DFT results

At the M06-SX level, In4Al3P5Sb2 [Cm] shows a computed width of the largest electronic gap close to E_F of 1.388 eV and a computed E_gap (HOMO-LUMO) of 1.388 eV.

At the HSE06 level, MgZnSn2As4 [I-4] shows a computed width of the largest electronic gap close to E_F of 0.917 eV and a computed E_gap (HOMO-LUMO) of 0.917 eV.

At the r²SCAN level, a neutral In vacancy (site 3 of 3) in In3Ga4P6As [Cm] (28-atom cell) (remark: doubtful: the moment doesn't fit the electron count, so bands are partly filled on this k-mesh) shows a computed width of the largest electronic gap close to E_F of 0.899 eV and a computed E_gap (HOMO-LUMO) of 0.000 eV.

According to HSE06, ordered Mg₀.₅Cd₀.₅S₀.₅Te₀.₅ [#24] has a computed width of the largest electronic gap close to E_F of 2.079 eV and a computed E_gap (HOMO-LUMO) of 2.079 eV.